Task: estimate the RPBE//rev-vdW-DF2 result for adsorbed RhI splitting into Rh* and I* on Si-terminated MnP-type RhSi(011) (cell axes ordered b < a < c) (remark: this method puts whole depositions too far uphill).
Answer: ΔE_rxn (species adsorbed separately) 0.61 eV

Task: estimate the transition-state theory on r2SCAN+rVV10 result for HfCl4 adsorbed on clean Cu(110) surface (1.08 nm² cell).
Answer: Arrhenius activation energy for molecular desorption (250 °C) 2.46 eV, log10(A_des / s⁻¹) for molecular desorption at 250 °C 17.4, base-10 logarithm of the rate constant for desorption of the intact molecule in s⁻¹ at 150 °C -12.0, base-10 logarithm of the rate constant for desorption of the intact molecule in s⁻¹ at 250 °C -6.3, base-10 logarithm of the rate constant for desorption of the intact molecule in s⁻¹ at 350 °C -2.5 and base-10 logarithm of the rate constant for desorption of the intact molecule in s⁻¹ at 450 °C 0.2

Q: What does scalar-relativistic r2SCAN give for a neutral Al atom interacting with a neutral Sc atom in vacuum (lowest electronic state found, head-on collision, by centre-of-mass energy) (remark: not checked against measurements)?
A: The minimum interatomic separation R_min in a collision at 1 eV is 1.946 angstrom, the minimum interatomic separation R_min in a collision at 3 eV is 1.773 angstrom, the minimum interatomic separation R_min in a collision at 10 eV is 1.474 angstrom, the minimum interatomic separation R_min in a collision at 30 eV is 1.211 angstrom, the minimum interatomic separation R_min in a collision at 100 eV is 0.928 angstrom and the minimum interatomic separation R_min in a collision at 300 eV is 0.647 angstrom.

Q: What does RPBE//rev-vdW-DF2 give for the reaction BH3* → BH2* + H* on Mo(110) precovered with 5.3 Cl per nm² (1.12 nm² cell) (remark: any barrier to entering the layer is left out)?
A: The E_TS relative to the gas-phase reactant is -1.54 eV.

Task: estimate the HSE06 hybrid DFT result for Sn on Ga's site near the interface of amorphous HfO2 on amorphous InGa3Zn2O8 (1.4 Å into the amorphous InGa3Zn2O8 from interface 1) (remark: one site in one model; shallow levels aren't counted; includes a wider rearrangement of the stack).
Answer: lowest-formation-energy charge state across the whole amorphous InGa₃Zn₂O₈ band gap 1 e

Q: What does LAK on r2SCAN geometries give for an O atom (bonded to 4 Zn; 3.20 Å from the defect) at interstitial H (charge +1; as a hydroxyl; nearest metals Zn at 2.3 Å, In at 2.7 Å, Zn at 2.7 Å, Zn at 2.8 Å and In at 2.8 Å) in amorphous In-Zn oxide (In:Zn = 1:3) (remark: such values missed their lab check; a learned potential made the glass)?
A: The ¹⁷O quadrupole coupling constant (C_Q) is 1.69 MHz.

Q: What does r2SCAN+rVV10//rev-vdW-DF2 give for SiClF₂* dissociation into SiClF* and F* on the Si-terminated C49-TiSi₂(021) surface (a < c < b) (remark: not checked against measurements)?
A: The ΔE_rxn (species adsorbed separately) is -0.01 eV.

Task: estimate the r2SCAN meta-GGA result for an extra W atom in amorphous WN (relaxed from the largest voids, mean over sites) (remark: not checked against measurements; a learned potential made the glass).
Answer: solution energy relative to bulk W 0.69 eV

Q: What does rev-vdW-DF2 give for the intralayer Se interstitial in freestanding monolayer 2H-WSe₂ under 4% biaxial tensile strain (remark: the same atoms are lower as another defect; not checked against measurements)?
A: The ΔH_f (neutral, Δμ_Se = 0, bulk Se reference) is 3.98 eV, the zero-charge formation energy in W-rich growth conditions is 4.65 eV and the zero-charge formation energy in Se-rich growth conditions is 3.98 eV.

Task: estimate the r2SCAN+rVV10 result for a free-standing (111) slab of polar orthorhombic (Pca21) Hf₀.₅Zr₀.₅O₂ with 5 cation layers (polar axis c, Hf and Zr in alternate planes, with 2 × (F⁻ added on the positive face and O replaced by F on the negative face) per 45 Å² cell) (remark: not checked against measurements; it may have no barrier to the lower form; only metastable; the k-mesh can miss a band edge).
Answer: electron affinity from the bulk CBM at the positive polar surface 2.17 eV and EA (bulk band edge, negative polar face) 2.04 eV

Task: estimate the rev-vdW-DF2 result for a 2-atom Ir cluster on bare bixbyite In2O3(111) (lowest form found, including any reaction with the surface) (remark: the same calculation in r2SCAN+rVV10 missed its lab check; it reacts with the surface, and a lower structure may well be missing).
Answer: cluster binding energy per atom vs. separated adatoms on the surface (positive = bound) 0.46 eV, formation energy per atom relative to the bulk metal 2.43 eV and average binding energy per atom of the supported cluster, free-atom reference (positive = bound) 5.28 eV

Task: estimate the DD-PBE0 on HSE06 geometries result for an oxygen divacancy in α-aluminum oxide (charge +1, spin 1/2, about Ci symmetry, nucleus: O with 4 Al at 1.85 to 2.00 Å, 1.95 Å from the atom with the most spin, mean of 2 alike).
Answer: ¹⁷O isotropic hyperfine coupling constant -22.4 MHz, anisotropic ¹⁷O hyperfine coupling constant b (A∥ = a + 2b) -3.55 MHz, ¹⁷O C_Q 2.86 MHz and N↑ − N↓ in the atom's Voronoi cell 0.024 electrons

Q: What does r2SCAN+rVV10 give for cation-codoped polar orthorhombic ZrO₂ containing Zn (3.12% of cation sites) and Mo (3.12% of cation sites) (stress-free, one quasi-random Zr30ZnMoO64 cell)?
A: The ⟨ε^S⟩, static relative permittivity is 27.0, the long-axis (a) static dielectric constant, strain-clamped is 22.5, the clamped static relative permittivity along b is 28.6 and the κ along the polar axis c (static, fixed strain) is 30.0.

Q: What does rev-vdW-DF2 give for adsorbed CH₃NHCH₂CH₂ on Ni/Si-terminated NiSi(111)?
A: The nearest-neighbour C_ads–Si_surf distance is 1.92 angstrom, the nearest-neighbour N_ads–Si_surf distance is 2.03 angstrom, the C–C bond distance in the adsorbate is 1.53 angstrom and the max. C-N bond length (adsorbate) is 1.51 angstrom.

Q: What does PBEsol ΔSCF on r2SCAN geometries give for a substitutional bismuth impurity paired with a substitutional nitrogen impurity in diamond cubic silicon (space group Fd-3m) (charge 0, atom: Si with 1 N at 1.84 Å and 3 Si at 2.34 to 2.44 Å, 1.8 Å from the defect) (remark: such values missed their lab check; one k-point can split like atoms by about 0.3 eV; the frozen core may make Si's shifts 10 to 20% too large)?
A: The Si 2p core-level shift relative to the perfect crystal is 0.86 eV.

Q: What does scalar-relativistic r2SCAN give for a neutral Si atom interacting with a neutral Ag atom in vacuum (lowest electronic state found, positive if the Ag end is positive)?
A: The dipole moment μ at an interatomic distance of 1.1 Å is 0.21 D, the dipole moment μ at an interatomic distance of 1.2 Å is 0.39 D, the dipole moment μ at an interatomic distance of 1.3 Å is 0.60 D, the dipole moment μ at an interatomic distance of 1.4 Å is 0.84 D, the dipole moment μ at an interatomic distance of 1.5 Å is 1.10 D and the dipole moment μ at an interatomic distance of 1.6 Å is 0.58 D.